DFT results

We ran r²SCAN on CsCl-type CaTl (space group Pm-3m) and found that its unscreened plasma energy of free electrons is 6.68 eV, its lowest plasmon is 10.53 eV, its plasmonic quality −ε1/ε2 at 633 nm is 2.0, its sunlight absorbed by an opaque piece is 26 %, its daylight through a 10 nm film is 51 % and its mean interband ε2 from 800 to 2500 nm is 19.
When Ag₄Zn (space group I4/m) is calculated with r²SCAN, the unscreened plasma energy of free electrons is 9.20 eV, the plasmonic quality −ε1/ε2 at 633 nm is 11, the sunlight absorbed by an opaque piece is 10 %, the daylight through a 10 nm film is 56 %, the width of hyperbolic range is 0.00 eV and the mean interband ε2 from 800 to 2500 nm is 6.4.
We ran r²SCAN on Mg₂AuZn₃ (space group Fmmm) and found that its unscreened plasma energy of free electrons is 7.31 eV, its least unscreened plasma energy over polarisations is 7.17 eV, its lowest plasmon is 10.95 eV, its plasmonic quality −ε1/ε2 at 633 nm is 0.55, its sunlight absorbed by an opaque piece is 22 % and its daylight through a 10 nm film is 18 %.
We ran r²SCAN on BaCu₂ (space group P6/mmm) and found that its unscreened plasma energy of free electrons is 4.12 eV, its least unscreened plasma energy over polarisations is 3.56 eV, its lowest plasmon is 6.60 eV, its plasmonic quality −ε1/ε2 at 633 nm is 0.35, its sunlight absorbed by an opaque piece is 45 % and its daylight through a 10 nm film is 36 %.